{"compound": "Sn2SiGeO8", "space_group": "Immm", "method": "DFT-LDA", "remark": "doubtful: it includes the strain energy of another functional's geometry", "energy of mixing from SnGeO4 and SnSiO4 in the Cmmm structure [meV/atom]": 3.158}